PBEsol run on monoclinic NbTaY2O8 (C2, #5), neutral antisite tantalum on the niobium sublattice (TaNb), supercell of 48 atoms finished: mean outward shift of the defect site's first shell of neighbours = 0.006 Å, largest shift of a host atom = 0.033 Å